| formula | method | remark | result |
|---|---|---|---|
| cubic Sr3BiN(110) with a cubic aluminum(111) overlayer | r²SCAN+rVV10 | this method failed a lab check: work of separation | interface separation energy 0.712 J m-2 |
| Im-3m Ta(110) on Fm-3m ZrO2(110), fit 3 | r²SCAN+rVV10 | this method failed a lab check: work of separation | interface separation energy 2.30 J m-2 |
| cubic strontium fluoride (111) with an orthorhombic ZrGeTe4(010) overlayer, lattice match 2 | r²SCAN+rVV10 | - | interface separation energy 0.170 J m-2; minimum atom–atom distance between film and substrate 2.95 Å; interface dipole barrier 0.000329 eV |
| cubic cuprous oxide (110) with a hexagonal SrAgP(10-14) overlayer | r²SCAN+rVV10 | - | interface separation energy 1.99 J m-2; minimum atom–atom distance between film and substrate 2.15 Å; interface dipole barrier -1.54 eV |
| tetragonal copper gallium diselenide (101) with a hexagonal cadmium bromide (0001) [4H polytype] overlayer | r²SCAN+rVV10 | - | interface separation energy 0.179 J m-2; minimum atom–atom distance between film and substrate 3.50 Å; interface dipole barrier -0.0314 eV |
| tetragonal copper indium diselenide (110) with a cubic iridium triarsenide (110) overlayer | r²SCAN+rVV10 | - | interface separation energy 1.33 J m-2; minimum atom–atom distance between film and substrate 2.42 Å; interface dipole barrier -0.545 eV |
| cubic scandium nitride (100) with a titanium dioxide (100) [P42/mnm] overlayer | r²SCAN+rVV10 | - | interface separation energy 0.540 J m-2; minimum atom–atom distance between film and substrate 2.32 Å; interface dipole barrier 1.12 eV |
| cubic barium stannate (110) with an orthorhombic aluminum titanate (010) overlayer | r²SCAN+rVV10 | - | interface separation energy 1.66 J m-2; minimum atom–atom distance between film and substrate 1.79 Å; interface dipole barrier 1.51 eV |
| orthorhombic barium germanate (001) with a hexagonal rhenium(10-10) overlayer, lattice match 2 | r²SCAN+rVV10 | this method failed a lab check: work of separation | interface separation energy 1.52 J m-2 |
| Fm-3m AcH2(110) on Imma Zn2SnO4(010) [spinel (110)] | r²SCAN+rVV10 | this method failed a lab check: work of separation | interface separation energy 3.23 J m-2 |
| R3m MoS2(0001) on R-3m MgCN2(01-12) | r²SCAN+rVV10 | - | interface separation energy 0.329 J m-2; minimum atom–atom distance between film and substrate 3.05 Å; interface dipole barrier 0.145 eV |
| P31c Ge3N4(10-10) on Pm-3m SrTiO3(100) | r²SCAN+rVV10 | - | interface separation energy 1.88 J m-2; minimum atom–atom distance between film and substrate 1.77 Å; interface dipole barrier 0.683 eV |
| film of antimony(0001) on Ti-terminated titanium silicon carbide (0001) | r²SCAN+rVV10 | - | work of interfacial separation per unit area 2.10 J m-2; contact angle 0 deg; vertical distance across the interface 2.35 Å |
| orthorhombic antimony selenide (100) with a tetragonal InGaAs2(100) [zincblende (110)] overlayer | r²SCAN+rVV10 | - | interface separation energy 0.356 J m-2; minimum atom–atom distance between film and substrate 2.87 Å; interface dipole barrier 0.626 eV |
| tetragonal terbium oxytelluride (101) with a trigonal magnesium bromide (0001) overlayer | r²SCAN+rVV10 | - | interface separation energy 0.306 J m-2; minimum atom–atom distance between film and substrate 3.19 Å; interface dipole barrier -0.288 eV |
| cubic SnF3(100) with a cubic terbium arsenide (100) overlayer | r²SCAN+rVV10 | this method failed a lab check: work of separation | interface separation energy 0.811 J m-2 |
| hexagonal titanium(0001) with a monoclinic tantalum diantimonide (001) overlayer, lattice match 4 | r²SCAN+rVV10 | - | interface separation energy 3.92 J m-2; minimum atom–atom distance between film and substrate 2.60 Å; contact potential difference -0.860 eV |
| cubic lanthanum monotelluride (100) with an orthorhombic cobalt monoboride (001) overlayer | r²SCAN+rVV10 | - | interface separation energy 2.18 J m-2; minimum atom–atom distance between film and substrate 2.36 Å; contact potential difference 2.14 eV |
| rhombohedral alumina(0001) with an orthorhombic barium germanate (001) overlayer | r²SCAN+rVV10 | - | interface separation energy 1.73 J m-2; minimum atom–atom distance between film and substrate 1.77 Å; interface dipole barrier -1.04 eV |
| Im-3m Li(100) on Pnma Pd3B(110) | r²SCAN+rVV10 | - | interface separation energy 2.75 J m-2; minimum atom–atom distance between film and substrate 2.27 Å; contact potential difference -1.84 eV |
| P4/mmm CoPt(100) on Pnma TiSi(001) | r²SCAN+rVV10 | - | interface separation energy 4.15 J m-2; minimum atom–atom distance between film and substrate 2.23 Å; contact potential difference 0.825 eV |
| tetragonal CaZnF4(101) with a cubic calcium fluoride (111) overlayer, lattice match 2 | r²SCAN+rVV10 | - | interface separation energy 0.808 J m-2; minimum atom–atom distance between film and substrate 1.97 Å; interface dipole barrier -0.358 eV |
| cubic titanium nitride (100) with a hexagonal niobium nitride (10-10) overlayer | r²SCAN+rVV10 | - | interface separation energy 3.80 J m-2; minimum atom–atom distance between film and substrate 2.01 Å; contact potential difference 2.64 eV |
| tetragonal Ba2HfS4(001) with a tetragonal Ti5Si4(001) overlayer | r²SCAN+rVV10 | this method failed a lab check: work of separation | interface separation energy 1.45 J m-2 |